DFT results

| compound | symmetry | case | method | remark | result |
|---|---|---|---|---|---|
| amorphous InGaZnO4 (cooled at 3 K/ps) | - | In atom (neighbours O at 2.04, 2.07, 2.10, 2.24, 2.30 and 2.62 Å; nearest metal Ga at 2.95 Å; 3.1 Å from the defect) at interstitial H (charge +1; as a hydroxyl; nearest metals Ga at 2.5 Å, In at 2.7 Å, Ga at 2.9 Å, In at 3.1 Å and Zn at 3.1 Å) | DFT-r2SCAN | such values missed their lab check, which had only other elements; a learned potential made the glass | ¹¹⁵In NQCC (C_Q) 298 MHz; EFG tensor asymmetry 0.71 |
| SiO2(101) (α-cristobalite, 4.9 single silanols/nm²) | - | band of the bend of CH bonded to two C and Hf (mixed with the C-C stretch of CH bonded to two C and Hf; the highest in wavenumber of 5 such; 2 modes per cell) at the reacting site after the step O-Hf(C5H5)(NMe2)(OH)* + H2O → O-Hf(C5H5)(OH)2* + HNMe2 (earlier: HfCp(NMe2)3 binds at O-H and loses NMe2 as HNMe2, then H2O replaces the grafted group's NMe2 with OH, releasing HNMe2), lateral cell size 1.6 nm² | r2SCAN+rVV10 | the product may have lower forms | share of the assigned vibration in the band 57 % |
| cubic diamond (carbon) | - | Ir_C, charge 0, spin 1/2, about C3v symmetry, nucleus: Ir with 12 C at 1.84 to 2.58 Å, part of the defect and with the most spin | PBEsol on HSE06 geometries | - | N↑ − N↓ in the atom's Voronoi cell 0.266 electrons |
| amorphous In2O3 | - | O atom (bonded to 4 In at 2.13 to 2.46 Å), defect-free, quenched sample 7 | HSE06 on r2SCAN geometries | such values missed their lab check; a learned potential made the glass; the sign means little, as η is near 1 | ¹⁷O quadrupole coupling C_Q (eQV_zz/h) -2.30 MHz |
| baddeleyite-type hafnium(IV) oxide | - | S_O–Si_Hf pair, charge -1, spin 1/2, on the O site with 4 Hf at a mean 2.20 Å, about C1 symmetry, nucleus: O with 3 Hf at 2.08 to 2.15 Å, 2.72 Å from the atom with the most spin | PBEsol on HSE06 geometries | this charge is never the stable one | a_iso(¹⁷O) -28.4 MHz; electron–nuclear dipolar coupling constant T for ¹⁷O (A∥ = A_iso + 2T) -2.40 MHz; ¹⁷O quadrupole coupling constant 0.73 MHz; N↑ − N↓ in the atom's Voronoi cell 0.037 electrons |
| bare Al(111) | - | ordered monolayer of the phosphonic acid C12H27O3P (R-PO(OH)2 → RPO3* + H2, R = dodecyl), 3.63 molecules per nm², 1 per cell | rev-vdW-DF2 | not checked against measurements | substrate workfunction (WF) before SAM deposition 4.27 eV |
| intermediate of the gas-phase ligand exchange Rh(hfac)(CO)2 + AlCl3 → RhCl(CO)2 + Al(hfac)Cl2 | - | singlet, with both the old and the new bonds; hfac: hexafluoroacetylacetonate | ωB97X-D3(BJ) | - | entropy with respect to the infinitely separated reactants (298 K, 1 bar) -170.5 J/(mol K); Σq_Hirshfeld (atoms of reactant 1) 0.17 e |
| In on Al's site near the interface of Al2O3 on As-terminated In0.5Ga0.5As(001) | - | depth 0.4 Å into a-Al2O3 above interface 1, the upper In0.5Ga0.5As(001) face with As termination, bonded to 4 O | DFT-r2SCAN | one site in one model; the glass itself may hold the carrier; includes a wider rearrangement of the stack; not converged with the cell's size; the same calculation in HSE06 missed its lab check | 0/-2 trap level above the In0.5Ga0.5As valence band edge 0.19 eV |
| 2H-tungsten(IV) sulfide | P6_3/mmc, hexagonal | N_S–Vac_W pair, 2H polytype, at the measured lattice, charge 0, Cs symmetry, local vibrational mode: the 2nd highest of 2 | RPBE | - | mode frequency (harmonic) 481 cm-1 |
| gallium zinc oxide (amorphous, 1 Ga per 2 Zn) | - | O atom (bonded to 1 Ga and 2 Zn at 1.82 to 2.02 Å), melt-quench model no. 3, without defects | DFT-r2SCAN | such values missed their lab check; a learned potential made the glass | ¹⁷O quadrupole coupling C_Q (eQV_zz/h) -5.05 MHz; EFG tensor asymmetry 0.79 |
| antipolar orthorhombic (Pbca) Hf0.5Zr0.5O2 with Sc on 6.25% of the cation sites and H on 3.12% of the anion sites | - | stress-free, one quasi-random Hf15Zr15Sc2O62H2 cell | DFT-PBEsol | not checked against measurements | shortest edge length of the pseudo-cubic unit cell 5.003 Å; intermediate pseudocubic lattice constant 5.061 Å; length of the longest pseudocubic cell edge 5.223 Å |
| Ge(111) with one H bonded to every outermost Ge atom | - | etch step (*Ge)SiHCl2 + H(g) → *Ge• + SiH2Cl2(g) (H• breaking the last Si-Ge back bond, from the Si side), lateral cell area of 1.25 nm² | RPBE//r2SCAN+rVV10 | not checked against measurements | adsorption energy before reaction (negative if bound) 0.06 eV; reaction energy ΔE = E(separated products) − E(separated reactants), best site found -1.69 eV |
| Mo(110), with half a layer of O in threefold hollows (2×1) | - | surface Mo atom (bonded to 2 O and 10 Mo, and to N of the adsorbate; 1.0 Å below the adsorbate-free surface's top heavy atom; one of 2 alike) beside reacted Zr(NEtMe)4 (split into C9H24N3Zr (on Mo and O) and C3H8N (on Mo)), coverage 0.55 per nm² | PBEsol ΔSCF on r2SCAN+rVV10 geometries | its lab check passed, but had no case like this; other products may be lower | BE(Mo 3d5/2) relative to the Fermi edge with single-line experimental calibration 228.30 eV; binding energy offset of the molybdenum 3d5/2 photoemission peak from the substrate's own peak 0.41 eV |
| fluorine interstitial (F_i) in amorphous In-Ga oxide with In:Ga = 1:2 | - | averaged over sites | DD-PBE0 + transition-state theory with r2SCAN prefactors | a learned potential made the glass; not checked against measurements; a lower hop is often missed; one hop doesn't show how mobile it is | log10 of the F hopping rate in s⁻¹ over the lowest barrier, charge state -1, at 100 °C -1.8; log10 of the F hopping rate in s⁻¹ over the lowest barrier, charge state -1, at 250 °C 2.5; log10 of the F hopping rate in s⁻¹ over the lowest barrier, charge state -1, at 400 °C 4.8 |
| wurtzite aluminium nitride | - | Zr_Al–Vac_N pair, charge 0, spin 1, about Cs symmetry, nucleus: N with 4 Al at 1.88 to 1.92 Å, 3.64 Å from the atom with the most spin, mean of 2 alike | PBEsol on HSE06 geometries | - | isotropic ¹⁴N hfcc 7.78 MHz; axial part b of the ¹⁴N hyperfine interaction (A∥ = a_iso + 2b) 1.04 MHz; ¹⁴N NQCC 0.19 MHz; N↑ − N↓ in the atom's Voronoi cell 0.047 electrons |
| rutile SnO2 | P42/mnm | Zn on Sn's site, net spin 3 μB at charge +1 and 2 μB at charge 0 | DFT-HSE06 | the same atoms are lower as another defect; the carrier changes its orbital on the way; from an extrapolated curve; such barriers missed their lab check, and real ones can be far lower | electron capture barrier E_b (classical, CCD, initial charge state q = +1) 0.45 eV; classical barrier for hole capture at charge state 0 (configuration-coordinate diagram) 0.07 eV |
| indium zinc oxide (amorphous, 1 In per 3 Zn) | - | O atom (bonded to 2 In and 3 Zn; to 2 In and 2 Zn without the defect; 2.76 Å from the defect) at an O vacancy holding one H (charge -1; as H on metal; the missing O was bonded to 1 In and 3 Zn; nearest metals Zn at 1.3 Å, In at 2.0 Å, Zn at 2.1 Å, Zn at 2.3 Å and Zn at 3.1 Å) | DFT-r2SCAN | such values missed their lab check; a learned potential made the glass; it may ionize in a larger cell; metals trap two of the electrons, and in HSE06 such forms are almost never as stable as charge +1 | ¹⁷O quadrupole coupling C_Q (eQV_zz/h) -2.08 MHz; EFG tensor asymmetry 0.56 |
| β-Si3N4(0001) (6.0 NH2/nm², 6.0 NH/nm²) | - | N atom (in C4H13N2Si; bonded to 2 H and Si) of the adsorbed product of the step N-SiH2(NEt2)* + NH2 → N-SiH(NH2)(NEt2)* + H (earlier: SiH2(NEt2)2 binds at N-H and loses NEt2 as HNEt2), θ = 0.67 nm⁻² | PBEsol ΔSCF on r2SCAN+rVV10 geometries | its lab check passed, but had no case like this; the product may have lower forms | N 1s BE (vs. E_vac of the adsorbate-free surface, one-point calibration to experiment) 402.68 eV; binding energy offset of the nitrogen 1s photoemission peak from the substrate's own peak 2.13 eV |
| indium zinc oxide (amorphous, 5 In per 1 Zn) | - | In atom (bonded to 6 O; 2.57 Å from the defect) at interstitial H (charge +1; as a hydroxyl; nearest metals In at 2.6 Å, In at 2.6 Å, In at 2.6 Å, In at 2.8 Å and In at 3.4 Å) | HSE06 on r2SCAN geometries | such values missed their lab check, which had only other elements; a learned potential made the glass | ¹¹⁵In NQCC (C_Q) 109 MHz |
| surface reaction CH3OH* → CH3* + OH* on the (211) facet of Rh precovered with 1.7 acac nm⁻² | - | 1.78 nm² cell, acac: acetylacetonate | rev-vdW-DF2 | this method missed its lab check on clean surfaces' barriers | activation energy from the adsorbed reactant 1.63 eV; activation energy of the reverse reaction from the separately adsorbed products 2.25 eV; apparent activation energy relative to the gas-phase reactant 0.56 eV |
| amorphous In-Ga-Zn oxide (In:Ga:Zn = 3:1:1) | - | Ga atom (bonded to 4 O; 3.20 Å from the defect) at interstitial H (charge -1; as H on metal; nearest metals In at 1.9 Å, In at 1.9 Å, Ga at 3.2 Å, Ga at 3.3 Å and Ga at 3.3 Å) | LAK on r2SCAN geometries | such values missed their lab check; a learned potential made the glass; usually not the lowest form at this charge | ⁷¹Ga QCC (C_Q) -18.8 MHz |
| Ru(0001), with a quarter layer of O in hcp hollows (2×2) | - | surface Ru atom (bonded to H, O and 9 Ru, and to O of the adsorbate; 1.1 Å below the adsorbate-free surface's top heavy atom) beside the adsorbed product of the step MeOH → OMe* + H* (MeOH dissociates at a bond to H), coverage 0.99 per nm² | r2SCAN+rVV10 | the product may have lower forms | internuclear distance of the ruthenium-hydrogen bond 1.86 Å; internuclear distance of the ruthenium-oxygen bond 2.04 Å; shortest Ru–Ru bond length 2.59 Å; Ru-Ru bond length (max) 2.84 Å; substrate–adsorbate bond distance d(Ru–O) 2.13 Å |
| CH2OH* → CH2* + OH* step on the Si-terminated ZrSi2(021) slab (bulk axes ordered c < a < b) | - | - | harmonic transition-state theory on r2SCAN+rVV10//rev-vdW-DF2 | the same calculation in rev-vdW-DF2 missed its lab check on barriers | 200 °C forward rate constant, log10(k/s⁻¹) 2.0; 300 °C forward rate constant, log10(k/s⁻¹) 4.0; 400 °C forward rate constant, log10(k/s⁻¹) 5.5; log₁₀(k_−1/s⁻¹), reverse step, per site with θ = 1 for each reacting adsorbate, T = 300 °C -8.8 |
| zinc-blende SiGe | F-43m | Sn on Ge's site next to interstitial H, an ordered alloy, charge 0, spin 1/2, about C3v symmetry, nucleus: Si with 4 Ge at 2.40 Å, 6.14 Å from the atom with the most spin, mean of 3 alike | r2SCAN on HSE06 geometries | this charge is never the stable one; sensitive to the k-mesh | N↑ − N↓ in the atom's Voronoi cell 0.012 electrons |